DFT results

We ran DD-PBE0 on HSE06 geometries on $\mathrm{Ni_{Al}}$ in wurtzite aluminum nitride (charge +1, spin 1, about C3v symmetry, nucleus: Ni with 4 N at 1.89 to 1.93 Å, part of the defect and with the most spin) (remark: may be spin-contaminated) and found that its spin density integrated over the atom's Voronoi cell is 1.617 electrons. We ran DD-PBE0 on HSE06 geometries on $\mathrm{Ag_{i}}$ in 4H-silicon carbide (space group P6$_{3}$mc, hexagonal) (4H polytype, charge 0, spin 1/2, about Cs symmetry, nucleus: Si with 3 C at 1.79 to 1.96 Å, 1 Ag at 2.15 Å and 3 Si at 2.44 to 2.55 Å, with the most spin) (remark: this charge is never the stable one) and found that its spin density integrated over the atom's Voronoi cell is 0.316 electrons. When the $\mathrm{Sc_{Hf}}$–$\mathrm{Nb_{Hf}}$ center in baddeleyite-type hafnia (charge +1, spin 1/2, about C1 symmetry, nucleus: Hf with 7 O at 2.03 to 2.23 Å, 2.15 Å from the atom with the most spin) is calculated with r²SCAN on HSE06 geometries, the spin density integrated over the atom's Voronoi cell is -0.013 electrons. When $\mathrm{Ni_{La}}$ in hexagonal lanthana (charge -1, spin 1, about C3v symmetry, nucleus: La with 7 O at 2.35 to 2.82 Å, 5.38 Å from the atom with the most spin) is calculated with r²SCAN on HSE06 geometries, the spin density integrated over the atom's Voronoi cell is 0.002 electrons. We ran r²SCAN on HSE06 geometries on the $\mathrm{S_{As}}$–$\mathrm{Ga_{As}}$ center in ZB gallium arsenide (charge 0, spin 1/2, about C1 symmetry, nucleus: As with 4 Ga at 2.45 to 2.51 Å, 3.95 Å from the atom with the most spin) (remark: sensitive to the k-mesh) and found that its spin density integrated over the atom's Voronoi cell is 0.061 electrons. When Sr on Zr's site in monoclinic ZrO2 (space group P21/c) (charge -1, spin 1/2, about C1 symmetry, nucleus: Zr with 7 O at 2.03 to 2.32 Å, 3.92 Å from the atom with the most spin) is calculated with DD-PBE0 on HSE06 geometries (remark: this charge is never the stable one), the spin density integrated over the atom's Voronoi cell is 0.007 electrons. When the $\mathrm{Se_{Si}}$–$\mathrm{As_{Si}}$ center in diamond cubic silicon (charge 0, spin 1/2, about C3v symmetry, nucleus: Si with 3 Si at 2.33 to 2.34 Å and 1 Se at 2.41 Å, with the most spin, mean of 3 alike) is calculated with DD-PBE0 on HSE06 geometries (remark: probably depends on the cell's size), the spin density integrated over the atom's Voronoi cell is 0.099 electrons. We ran r²SCAN on HSE06 geometries on $\mathrm{Zn_{i}}$ in diamond-cubic germanium (space group Fd-3m, cubic) (at the measured lattice, charge +1, spin 1/2, about Td symmetry, nucleus: Ge with 4 Ge at 2.44 to 2.45 Å, 4.71 Å from the atom with the most spin, mean of 12 alike) (remark: probably depends on the cell's size) and found that its spin density integrated over the atom's Voronoi cell is 0.009 electrons. When the $\mathrm{V_{O}}$–$\mathrm{Al_{Zr}}$ center in ordered Hf$_{0.5}$Zr$_{0.5}$O$_{2}$ (space group Pc, monoclinic) (polar orthorhombic phase, Hf and Zr in alternate (001) planes, charge 0, spin 1/2, on the O site with 2 Hf and 2 Zr at a mean 2.19 Å, about C1 symmetry, nucleus: Hf with 6 O at 2.03 to 2.25 Å, 3.44 Å from the atom with the most spin) is calculated with hybrid DFT (HSE06), the spin density integrated over the atom's Voronoi cell is 0.126 electrons, the l = 0 projected spin population in the atom's PAW sphere is 0.001 electrons, the local p-channel spin population (PAW-sphere projection) is 0.004 electrons and the d-projected spin magnetization within the atom's PAW sphere is 0.061 electrons. We ran r²SCAN on HSE06 geometries on the $\mathrm{Cd_{Ga}}$–$\mathrm{Ca_{Ga}}$ center in wurtzite gallium nitride (space group P6$_{3}$mc, hexagonal) (charge +1, spin 3/2, about C1 symmetry, nucleus: Cd with 4 N at 2.12 to 2.17 Å, part of the defect, 4.01 Å from the atom with the most spin) (remark: a state with opposed spins is lower; the ground state is unsure) and found that its spin density integrated over the atom's Voronoi cell is 0.060 electrons. We ran hybrid DFT (HSE06) on $\mathrm{In_{P}}$ in zincblende indium phosphide (space group F-43m, cubic) (charge +2, spin 1, about C3v symmetry, nucleus: In with 4 P at 2.55 to 2.59 Å, 6.3 Å from the atom with the most spin, mean of 3 alike) (remark: the ground state is unsure) and found that its spin density integrated over the atom's Voronoi cell is 0.011 electrons, its l = 0 projected spin population in the atom's PAW sphere is 0.002 electrons, its local p-channel spin population (PAW-sphere projection) is 0.009 electrons and its d-projected spin magnetization within the atom's PAW sphere is 0.003 electrons. When the $\mathrm{S_{P}}$–$\mathrm{O_{P}}$ center in 3C-gallium phosphide (charge +1, spin 1/2, about Cs symmetry, nucleus: P with 4 Ga at 2.36 to 2.37 Å, 9.81 Å from the atom with the most spin) is calculated with hybrid DFT (HSE06) (remark: this charge is never the stable one), the spin density integrated over the atom's Voronoi cell is 0.003 electrons and the local p-channel spin population (PAW-sphere projection) is 0.002 electrons.